{"formula": "baddeleyite-type hafnia", "case": "barium incorporated on the hafnium sublattice next to tantalum incorporated on the hafnium sublattice, net magnetization 1 μB (q = 0), 0 μB (q = -1), metastable geometry for q = -1", "xc": "HISS", "remark": "one charge is never the lowest (negative U); such barriers missed their lab check, and real ones can be far lower", "classical capture barrier from the configuration-coordinate curves (electron capture at charge 0) [eV]": 1.07, "Marcus capture barrier (electron capture at charge 0) [eV]": 1.53}
{"formula": "β-gallium(III) oxide", "case": "rhenium incorporated on the gallium sublattice, Ga site with O coordination number 6 and average bond distance 2.00 Å, supercell moment 1 μB for charge +3, 2 μB for charge +2", "xc": "HISS", "remark": "the carrier changes its orbital on the way; from an extrapolated curve; such barriers missed their lab check, and real ones can be far lower", "classical capture barrier from the configuration-coordinate curves (electron capture at charge +3) [eV]": 1.84}
{"formula": "zinc-blende CdTe", "sg": "F-43m", "case": "Re on Cd's site, net spin 0 μB at charge +1 and 1 μB at charge 0, in a metastable form at charge 0", "xc": "HSE06 hybrid DFT", "remark": "a lower electronic state was found; such barriers missed their lab check, and real ones can be far lower", "classical capture barrier from the configuration-coordinate curves (electron capture at charge +1) [eV]": 0.00, "Marcus capture barrier (electron capture at charge +1) [eV]": 0.00, "classical capture barrier from the configuration-coordinate curves (hole capture at charge 0) [eV]": 1.35, "Marcus capture barrier (hole capture at charge 0) [eV]": 1.25}
{"formula": "cubic Y2O3", "sg": "Ia-3", "case": "Cu on Y's site, on the Y site with 6 O neighbours at a mean 2.28 Å, net spin 1 μB at charge -1 and 0 μB at charge -2", "xc": "DD-r²SCAN", "remark": "it has rearranged away from the named sites; the host also self-traps holes; such barriers missed their lab check, and real ones can be far lower", "classical capture barrier from the configuration-coordinate curves (hole capture at charge -2) [eV]": 2.03, "Marcus capture barrier (hole capture at charge -2) [eV]": 1.18}
{"formula": "4H-SiC", "sg": "P63mc", "case": "C on Si's site next to interstitial F, on the hexagonal site of Si, net spin 1 μB at charge 0 and 0 μB at charge -1, in a metastable form at charge -1", "xc": "r2SCAN meta-GGA", "remark": "one charge is never the lowest (negative U); the pair isn't bound at some charges; from an extrapolated curve; such barriers missed their lab check, and real ones can be far lower", "classical capture barrier from the configuration-coordinate curves (hole capture at charge -1) [eV]": 0.53}
{"formula": "rutile titania", "case": "mercury incorporated on the titanium sublattice, spin-polarized, total moment 0 μB at charge state +2 and 1 μB at charge state +1", "xc": "HSE06 hybrid DFT", "remark": "one charge is never the lowest (negative U); depends on the cell's size; the host also self-traps holes; such barriers missed their lab check, and real ones can be far lower", "classical capture barrier from the configuration-coordinate curves (hole capture at charge +1) [eV]": 0.00, "Marcus capture barrier (hole capture at charge +1) [eV]": 0.00}
{"formula": "gallium(III) arsenide (GaAs)", "case": "nitrogen incorporated on the arsenic sublattice next to hydrogen at an interstitial site, spin-polarized, total moment 0 μB at charge state +1 and 1 μB at charge state 0", "xc": "r2SCAN meta-GGA", "remark": "from an extrapolated curve; such barriers missed their lab check, and real ones can be far lower", "classical capture barrier from the configuration-coordinate curves (hole capture at charge 0) [eV]": 0.08}
{"formula": "tetragonal STO", "case": "iridium incorporated on the titanium sublattice, spin-polarized, total moment 3 μB at charge state +2 and 2 μB at charge state +1", "xc": "r2SCAN meta-GGA", "remark": "the carrier changes its orbital on the way; depends on the cell's size; may include a distortion of the host itself; from an extrapolated curve; such barriers missed their lab check, and real ones can be far lower", "classical capture barrier from the configuration-coordinate curves (electron capture at charge +2) [eV]": 0.15, "classical capture barrier from the configuration-coordinate curves (hole capture at charge +1) [eV]": 0.01}
{"formula": "β-silicon nitride", "sg": "P6₃/m", "case": "carbon incorporated on the nitrogen sublattice next to a nitrogen vacancy defect, on N bonded to 3 Si at 1.73 Å on average and N bonded to 3 Si at 1.74 Å on average, magnetization 0 μB per cell at charge 0 and 1 μB per cell at charge -1", "xc": "DD-r²SCAN", "remark": "one vibration describes it poorly; from an extrapolated curve; such barriers missed their lab check, and real ones can be far lower", "classical capture barrier from the configuration-coordinate curves (electron capture at charge 0) [eV]": 0.30}
{"formula": "corundum (aluminum oxide)", "case": "zinc incorporated on the aluminum sublattice next to hydrogen at an interstitial site, spin-polarized, total moment 2 μB at charge state +2 and 1 μB at charge state +1", "xc": "HSE06 hybrid DFT", "remark": "it has rearranged away from the named sites; one vibration describes it poorly; such barriers missed their lab check, and real ones can be far lower", "classical capture barrier from the configuration-coordinate curves (hole capture at charge +1) [eV]": 0.25}
{"formula": "aluminum nitride (AlN)", "case": "antimony incorporated on the nitrogen sublattice, spin-polarized, total moment 0 μB at charge state +6 and 1 μB at charge state +5", "xc": "r2SCAN meta-GGA", "remark": "one charge is never the lowest (negative U); an unsure charge correction; such barriers missed their lab check, and real ones can be far lower", "classical capture barrier from the configuration-coordinate curves (hole capture at charge +5) [eV]": 0.18, "Marcus capture barrier (hole capture at charge +5) [eV]": 0.18}
{"formula": "rutile GeO2", "sg": "P42/mnm", "case": "Mo on Ge's site, net spin 2 μB at charge 0 and 3 μB at charge -1", "xc": "r2SCAN meta-GGA", "remark": "one charge would lose its carrier to a band; such barriers missed their lab check, and real ones can be far lower", "classical capture barrier from the configuration-coordinate curves (electron capture at charge 0) [eV]": 0.49, "classical capture barrier from the configuration-coordinate curves (hole capture at charge -1) [eV]": 1.46}
{"formula": "quartz (silicon dioxide)", "sg": "P3₂21", "case": "aluminum incorporated on the silicon sublattice next to an oxygen vacancy defect, net magnetization 0 μB (q = +1), 1 μB (q = 0), metastable geometry for q = +1", "xc": "HSE06 hybrid DFT", "remark": "it has rearranged away from the named sites; one charge is never the lowest (negative U); the carrier changes its orbital on the way; one vibration describes it poorly; such barriers missed their lab check, and real ones can be far lower", "classical capture barrier from the configuration-coordinate curves (hole capture at charge 0) [eV]": 0.11, "Marcus capture barrier (hole capture at charge 0) [eV]": 0.06}
{"formula": "monoclinic ZrO2", "sg": "P21/c", "case": "As on O's site, on the O site with 3 Zr neighbours at a mean 2.09 Å, net spin 0 μB at charge +5 and 1 μB at charge +4, in a metastable form at charge +4", "xc": "HISS", "remark": "it has rearranged away from the named sites; one charge is never the lowest (negative U); from an extrapolated curve; such barriers missed their lab check, and real ones can be far lower", "classical capture barrier from the configuration-coordinate curves (electron capture at charge +5) [eV]": 0.77}
{"formula": "bixbyite indium(III) oxide", "case": "cadmium incorporated on the indium sublattice, In site with O coordination number 6 and average bond distance 2.19 Å, supercell moment 1 μB for charge 0, 0 μB for charge -1", "xc": "DD-r²SCAN", "remark": "the host also self-traps holes; from an extrapolated curve; such barriers missed their lab check, and real ones can be far lower", "classical capture barrier from the configuration-coordinate curves (hole capture at charge -1) [eV]": 0.22}
{"formula": "rutile SnO2", "sg": "P42/mnm", "case": "Zn on Sn's site, net spin 2 μB at charge 0 and 1 μB at charge -1", "xc": "HISS", "remark": "the same atoms are lower as another defect; such barriers missed their lab check, and real ones can be far lower", "classical capture barrier from the configuration-coordinate curves (electron capture at charge 0) [eV]": 0.15, "Marcus capture barrier (electron capture at charge 0) [eV]": 0.15, "Marcus capture barrier (hole capture at charge -1) [eV]": 0.01}
{"formula": "hexagonal La2O3", "sg": "P-3m1", "case": "vanadium (V, which isn't a vacancy) on La's site, net spin 1 μB at charge +1 and 2 μB at charge 0", "xc": "HISS", "remark": "such barriers missed their lab check, and real ones can be far lower", "classical capture barrier from the configuration-coordinate curves (electron capture at charge +1) [eV]": 0.23, "Marcus capture barrier (electron capture at charge +1) [eV]": 0.22}
{"formula": "zinc(II) oxide (ZnO)", "case": "indium incorporated on the zinc sublattice next to an oxygen vacancy defect, spin-polarized, total moment 1 μB at charge state +2 and 0 μB at charge state +1", "xc": "DD-r²SCAN", "remark": "one charge is never the lowest (negative U); the pair isn't bound at some charges; such barriers missed their lab check, and real ones can be far lower", "classical capture barrier from the configuration-coordinate curves (electron capture at charge +2) [eV]": 0.60, "Marcus capture barrier (electron capture at charge +2) [eV]": 0.45, "Marcus capture barrier (hole capture at charge +1) [eV]": 0.00}
{"formula": "silicon (Si)", "case": "substitutional boron atom next to a substitutional platinum atom, spin-polarized, total moment 0 μB at charge state +1 and 1 μB at charge state 0", "xc": "DD-r²SCAN", "remark": "from an extrapolated curve; such barriers missed their lab check, and real ones can be far lower", "classical capture barrier from the configuration-coordinate curves (electron capture at charge +1) [eV]": 1.59, "classical capture barrier from the configuration-coordinate curves (hole capture at charge 0) [eV]": 0.22}
{"formula": "zinc-blende InP", "sg": "F-43m", "case": "Bi on In's site, net spin 0 μB at charge +2 and 1 μB at charge +1", "xc": "DD-r²SCAN", "remark": "from an extrapolated curve; such barriers missed their lab check, and real ones can be far lower", "classical capture barrier from the configuration-coordinate curves (electron capture at charge +2) [eV]": 1.06}
{"formula": "cubic boron arsenide", "case": "arsenic-on-boron antisite, spin-polarized, total moment 0 μB at charge state +2 and 1 μB at charge state +1", "xc": "DD-r²SCAN", "remark": "such barriers missed their lab check, and real ones can be far lower", "classical capture barrier from the configuration-coordinate curves (hole capture at charge +1) [eV]": 1.67, "Marcus capture barrier (hole capture at charge +1) [eV]": 1.63}
{"formula": "ordered Hf₀.₅Zr₀.₅O₂", "sg": "Pc", "case": "silver incorporated on the hafnium sublattice, spin-polarized, total moment 0 μB at charge state -1 and 1 μB at charge state -2", "xc": "HISS", "remark": "the host also self-traps holes; such barriers missed their lab check, and real ones can be far lower", "classical capture barrier from the configuration-coordinate curves (hole capture at charge -2) [eV]": 0.24, "Marcus capture barrier (hole capture at charge -2) [eV]": 0.15}
{"formula": "gallium(III) nitride (GaN)", "case": "magnesium incorporated on the gallium sublattice next to a gallium vacancy defect, spin-polarized, total moment 3 μB at charge state -1 and 2 μB at charge state -2", "xc": "DD-r²SCAN", "remark": "the spin is unsure; the pair isn't bound at some charges; from an extrapolated curve; such barriers missed their lab check, and real ones can be far lower", "classical capture barrier from the configuration-coordinate curves (electron capture at charge -1) [eV]": 0.55}
{"formula": "zinc-blende Si₀.₅Ge₀.₅", "case": "phosphorus incorporated on the germanium sublattice next to a silicon vacancy defect, chemically ordered alloy, total spin moment of 2 μ_B in the -1 charge state and 1 μ_B in the -2 charge state", "xc": "HISS", "remark": "the spin is unsure; from an extrapolated curve; such barriers missed their lab check, and real ones can be far lower", "classical capture barrier from the configuration-coordinate curves (electron capture at charge -1) [eV]": 0.00}
{"formula": "cubic Sc2O3", "sg": "Ia-3", "case": "vacancy of Sc, on the Sc site with 6 O neighbours at a mean 2.12 Å, net spin 0 μB at charge -1 and 1 μB at charge -2, in a metastable form at charge -2", "xc": "r2SCAN meta-GGA", "remark": "one charge is never the lowest (negative U); the carrier changes its orbital on the way; one vibration describes it poorly; from an extrapolated curve; such barriers missed their lab check, and real ones can be far lower", "classical capture barrier from the configuration-coordinate curves (electron capture at charge -1) [eV]": 0.03, "classical capture barrier from the configuration-coordinate curves (hole capture at charge -2) [eV]": 0.03}
{"formula": "gallium(III) phosphide (GaP)", "case": "hydrogen at an interstitial site, net magnetization 0 μB (q = +1), 1 μB (q = 0), metastable geometry for q = 0", "xc": "DD-r²SCAN", "remark": "one charge is never the lowest (negative U); such barriers missed their lab check, and real ones can be far lower", "classical capture barrier from the configuration-coordinate curves (hole capture at charge 0) [eV]": 1.30, "Marcus capture barrier (hole capture at charge 0) [eV]": 1.74}
{"formula": "BN", "sg": "F-43m", "case": "interstitial B, net spin 1 μB at charge 0 and 0 μB at charge -1", "xc": "r2SCAN meta-GGA", "remark": "such barriers missed their lab check, and real ones can be far lower", "classical capture barrier from the configuration-coordinate curves (electron capture at charge 0) [eV]": 0.17, "Marcus capture barrier (electron capture at charge 0) [eV]": 0.16}